Relaxed structures from a DFT study of Zr at the (11-22)[1-100] symmetric tilt grain boundary in hcp Ru

They can include metastable forms and reference structures, such as a clean host or a free molecule. Learned potentials proposed many of the starting structures, and made any amorphous part.

A slab (Ru176Zr, net moment 0.1 μB), relaxed in r2SCAN with the first 24 atoms held:
177
Lattice="9.3673 5.0477 0 0 10.0955 0 0 0 36.82" pbc="T T F"
Ru 3.11 3.058 16.586
Ru 3.917 5.582 16.586
Ru 8.601 5.582 16.586
Ru 3.11 8.106 16.586
Ru 7.793 8.106 16.586
Ru 3.917 10.629 16.586
Ru 8.601 10.63 16.586
Ru 7.793 13.153 16.586
Ru 0.765 2.327 17.836
Ru 1.579 4.851 17.836
Ru 6.262 4.851 17.836
Ru 0.765 7.375 17.836
Ru 5.448 7.375 17.836
Ru 1.579 9.899 17.836
Ru 6.262 9.899 17.836
Ru 5.448 12.423 17.836
Ru 3.112 3.066 19.086
Ru 3.915 5.59 19.086
Ru 8.599 5.59 19.086
Ru 3.112 8.114 19.086
Ru 7.795 8.114 19.086
Ru 3.915 10.637 19.086
Ru 8.599 10.637 19.086
Ru 7.795 13.161 19.086
Zr 3.921 2.756 5.27
Ru 1.514 1.973 6.452
Ru 0.796 4.501 6.472
Ru 5.483 4.534 6.455
Ru 1.548 7.037 6.495
Ru 6.227 7.039 6.489
Ru 5.482 9.53 6.474
Ru 0.791 9.569 6.495
Ru 6.23 12.077 6.472
Ru 3.891 11.361 7.445
Ru 3.115 3.81 7.493
Ru 3.891 6.334 7.466
Ru 8.532 6.333 7.472
Ru 3.145 8.854 7.472
Ru 7.828 8.867 7.47
Ru 8.597 11.373 7.47
Ru 7.833 13.893 7.457
Ru 5.445 3.049 8.61
Ru 0.764 3.062 8.632
Ru 1.558 5.597 8.64
Ru 0.766 8.109 8.648
Ru 5.45 8.1 8.645
Ru 1.582 10.621 8.641
Ru 6.254 10.615 8.633
Ru 6.279 5.609 8.686
Ru 3.132 2.362 9.768
Ru 3.915 4.901 9.781
Ru 8.581 4.879 9.759
Ru 3.12 7.403 9.757
Ru 7.816 7.405 9.767
Ru 3.899 9.917 9.782
Ru 8.582 9.926 9.759
Ru 7.808 12.451 9.754
Ru 0.784 1.609 10.924
Ru 1.564 4.131 10.925
Ru 6.242 4.126 10.919
Ru 0.777 6.658 10.932
Ru 5.465 6.657 10.936
Ru 1.563 9.182 10.933
Ru 6.249 9.18 10.931
Ru 5.459 11.7 10.925
Ru 3.906 8.473 12.047
Ru 3.906 3.429 12.055
Ru 3.121 5.953 12.056
Ru 7.807 5.95 12.053
Ru 8.591 8.474 12.054
Ru 3.12 11 12.058
Ru 7.806 10.998 12.051
Ru 8.586 13.521 12.051
Ru 1.559 2.686 13.209
Ru 0.782 5.209 13.207
Ru 5.468 5.207 13.209
Ru 1.561 7.732 13.212
Ru 6.246 7.732 13.212
Ru 0.781 10.257 13.21
Ru 5.466 10.26 13.21
Ru 6.246 12.78 13.209
Ru 3.119 4.489 14.329
Ru 7.803 4.488 14.331
Ru 3.911 7.013 14.334
Ru 8.592 7.013 14.333
Ru 3.121 9.539 14.33
Ru 7.803 9.54 14.332
Ru 3.909 12.061 14.332
Ru 8.594 12.06 14.332
Ru 1.579 1.244 15.513
Ru 0.764 3.768 15.512
Ru 5.448 3.767 15.51
Ru 1.579 6.294 15.512
Ru 6.263 6.294 15.514
Ru 0.764 8.816 15.511
Ru 5.448 8.817 15.511
Ru 6.263 11.341 15.513
Ru 1.581 1.254 20.163
Ru 0.763 3.777 20.163
Ru 5.446 3.777 20.164
Ru 1.581 6.302 20.163
Ru 6.264 6.302 20.162
Ru 0.762 8.825 20.164
Ru 5.446 8.825 20.164
Ru 6.264 11.349 20.162
Ru 3.121 4.498 21.344
Ru 7.805 4.498 21.344
Ru 3.908 7.021 21.343
Ru 8.592 7.021 21.343
Ru 3.121 9.545 21.344
Ru 7.805 9.545 21.344
Ru 3.908 12.069 21.343
Ru 8.592 12.069 21.343
Ru 1.563 2.692 22.461
Ru 0.782 5.217 22.462
Ru 5.466 5.217 22.462
Ru 1.563 7.74 22.46
Ru 6.247 7.74 22.461
Ru 0.782 10.265 22.462
Ru 5.466 10.265 22.462
Ru 6.247 12.788 22.461
Ru 3.906 3.427 23.618
Ru 3.122 5.951 23.62
Ru 7.806 5.951 23.619
Ru 3.906 8.475 23.619
Ru 8.59 8.475 23.619
Ru 3.122 10.999 23.62
Ru 7.806 10.999 23.62
Ru 8.59 13.523 23.619
Ru 0.784 1.631 24.754
Ru 1.56 4.154 24.753
Ru 6.243 4.155 24.753
Ru 0.784 6.679 24.754
Ru 5.467 6.679 24.754
Ru 1.56 9.202 24.753
Ru 6.243 9.202 24.753
Ru 5.467 11.727 24.754
Ru 3.12 2.345 25.89
Ru 3.908 4.868 25.89
Ru 8.591 4.868 25.89
Ru 3.12 7.392 25.89
Ru 7.804 7.392 25.89
Ru 3.908 9.916 25.89
Ru 8.592 9.916 25.89
Ru 7.804 12.44 25.89
Ru 0.791 3.091 27.05
Ru 5.474 3.091 27.05
Ru 1.554 5.615 27.052
Ru 6.238 5.615 27.052
Ru 0.791 8.139 27.05
Ru 5.474 8.139 27.05
Ru 1.554 10.663 27.052
Ru 6.238 10.663 27.052
Ru 3.105 3.794 28.171
Ru 3.923 6.319 28.172
Ru 8.607 6.319 28.172
Ru 3.105 8.842 28.171
Ru 7.789 8.842 28.171
Ru 3.923 11.366 28.172
Ru 8.607 11.366 28.172
Ru 7.789 13.889 28.171
Ru 1.546 2.013 29.343
Ru 0.8 4.538 29.342
Ru 5.484 4.538 29.342
Ru 1.546 7.061 29.343
Ru 6.229 7.061 29.343
Ru 0.8 9.585 29.342
Ru 5.484 9.585 29.342
Ru 6.229 12.109 29.343
Ru 3.881 2.729 30.319
Ru 3.148 5.249 30.32
Ru 7.832 5.249 30.32
Ru 3.881 7.777 30.319
Ru 8.564 7.777 30.319
Ru 3.148 10.297 30.32
Ru 7.832 10.296 30.32
Ru 8.564 12.825 30.319

A slab (Ru175Zr), relaxed in r2SCAN with the first 24 atoms held:
176
Lattice="9.3673 5.0477 0 0 10.0955 0 0 0 36.82" pbc="T T F"
Ru 3.11 3.058 16.586
Ru 3.917 5.582 16.586
Ru 8.601 5.582 16.586
Ru 3.11 8.106 16.586
Ru 7.793 8.106 16.586
Ru 3.917 10.629 16.586
Ru 8.601 10.63 16.586
Ru 7.793 13.153 16.586
Ru 0.765 2.327 17.836
Ru 1.579 4.851 17.836
Ru 6.262 4.851 17.836
Ru 0.765 7.375 17.836
Ru 5.448 7.375 17.836
Ru 1.579 9.899 17.836
Ru 6.262 9.899 17.836
Ru 5.448 12.423 17.836
Ru 3.112 3.066 19.086
Ru 3.915 5.59 19.086
Ru 8.599 5.59 19.086
Ru 3.112 8.114 19.086
Ru 7.795 8.114 19.086
Ru 3.915 10.637 19.086
Ru 8.599 10.637 19.086
Ru 7.795 13.161 19.086
Ru 0.691 4.433 6.45
Ru 5.711 4.603 6.377
Ru 1.511 1.907 6.455
Ru 1.538 7.007 6.501
Ru 6.256 7.099 6.487
Ru 0.777 9.52 6.489
Ru 5.5 9.577 6.493
Ru 6.213 12.112 6.484
Zr 3.274 3.866 7.053
Ru 8.557 6.324 7.491
Ru 3.949 6.402 7.487
Ru 3.133 8.841 7.472
Ru 7.812 8.86 7.497
Ru 3.853 11.313 7.451
Ru 8.578 11.388 7.481
Ru 7.843 13.876 7.502
Ru 0.783 3.046 8.641
Ru 5.444 3.066 8.629
Ru 1.563 5.578 8.618
Ru 6.26 5.582 8.641
Ru 0.777 8.104 8.649
Ru 1.582 10.621 8.643
Ru 6.26 10.651 8.647
Ru 5.464 8.138 8.66
Ru 3.12 2.349 9.764
Ru 3.891 4.884 9.755
Ru 8.583 4.879 9.778
Ru 3.127 7.385 9.763
Ru 7.823 7.401 9.767
Ru 3.894 9.921 9.773
Ru 8.584 9.927 9.759
Ru 7.815 12.451 9.767
Ru 0.781 1.607 10.93
Ru 1.572 4.126 10.916
Ru 6.246 4.142 10.925
Ru 0.779 6.654 10.934
Ru 5.465 6.668 10.933
Ru 1.565 9.172 10.932
Ru 6.249 9.176 10.935
Ru 5.463 11.71 10.923
Ru 3.906 3.43 12.05
Ru 3.122 10.995 12.042
Ru 7.806 5.948 12.055
Ru 3.121 5.952 12.055
Ru 3.908 8.473 12.053
Ru 8.592 8.473 12.056
Ru 7.807 10.996 12.053
Ru 8.588 13.52 12.057
Ru 1.563 2.686 13.21
Ru 0.784 5.206 13.205
Ru 5.466 5.208 13.206
Ru 1.563 7.726 13.205
Ru 6.247 7.733 13.213
Ru 0.783 10.257 13.214
Ru 5.466 10.259 13.216
Ru 6.244 12.78 13.207
Ru 3.12 4.487 14.329
Ru 7.803 4.489 14.332
Ru 3.909 7.014 14.335
Ru 8.594 7.013 14.334
Ru 3.119 9.542 14.33
Ru 7.803 9.538 14.331
Ru 3.909 12.063 14.332
Ru 8.595 12.06 14.335
Ru 1.581 1.245 15.512
Ru 0.765 3.768 15.512
Ru 5.448 3.769 15.511
Ru 1.58 6.293 15.512
Ru 6.264 6.292 15.512
Ru 0.766 8.817 15.509
Ru 5.448 8.818 15.51
Ru 6.264 11.342 15.514
Ru 1.581 1.254 20.162
Ru 0.763 3.777 20.163
Ru 5.447 3.777 20.163
Ru 1.581 6.302 20.162
Ru 6.264 6.301 20.162
Ru 0.763 8.825 20.163
Ru 5.446 8.825 20.163
Ru 6.264 11.349 20.162
Ru 3.121 4.498 21.343
Ru 7.805 4.498 21.344
Ru 3.908 7.021 21.343
Ru 8.592 7.021 21.343
Ru 3.121 9.545 21.344
Ru 7.805 9.545 21.344
Ru 3.908 12.069 21.343
Ru 8.591 12.069 21.343
Ru 1.563 2.693 22.461
Ru 0.782 5.217 22.461
Ru 5.466 5.217 22.462
Ru 1.563 7.74 22.46
Ru 6.247 7.74 22.46
Ru 0.782 10.265 22.462
Ru 5.466 10.265 22.461
Ru 6.247 12.788 22.461
Ru 3.906 3.427 23.618
Ru 3.122 5.951 23.619
Ru 7.806 5.951 23.619
Ru 3.906 8.475 23.618
Ru 8.59 8.475 23.618
Ru 3.122 10.999 23.62
Ru 7.806 10.999 23.62
Ru 8.59 13.523 23.618
Ru 0.784 1.631 24.754
Ru 1.56 4.155 24.753
Ru 6.243 4.155 24.753
Ru 0.784 6.679 24.754
Ru 5.467 6.679 24.754
Ru 1.56 9.202 24.753
Ru 6.243 9.202 24.753
Ru 5.467 11.727 24.754
Ru 3.12 2.345 25.89
Ru 3.908 4.868 25.889
Ru 8.591 4.868 25.89
Ru 3.12 7.392 25.89
Ru 7.804 7.392 25.89
Ru 3.908 9.916 25.89
Ru 8.592 9.916 25.89
Ru 7.804 12.44 25.89
Ru 0.791 3.091 27.05
Ru 5.474 3.091 27.05
Ru 1.554 5.615 27.052
Ru 6.238 5.615 27.052
Ru 0.791 8.139 27.05
Ru 5.474 8.139 27.05
Ru 1.554 10.663 27.052
Ru 6.238 10.663 27.052
Ru 3.105 3.794 28.171
Ru 3.923 6.319 28.172
Ru 8.607 6.319 28.172
Ru 3.105 8.842 28.171
Ru 7.789 8.842 28.171
Ru 3.923 11.366 28.172
Ru 8.606 11.367 28.172
Ru 7.789 13.89 28.171
Ru 1.546 2.014 29.343
Ru 0.8 4.538 29.342
Ru 5.484 4.538 29.342
Ru 1.546 7.061 29.343
Ru 6.229 7.061 29.343
Ru 0.8 9.586 29.342
Ru 5.484 9.586 29.342
Ru 6.229 12.109 29.343
Ru 3.881 2.729 30.319
Ru 3.148 5.249 30.32
Ru 7.831 5.249 30.32
Ru 3.881 7.777 30.319
Ru 8.564 7.777 30.319
Ru 3.148 10.297 30.32
Ru 7.831 10.297 30.32
Ru 8.564 12.825 30.319
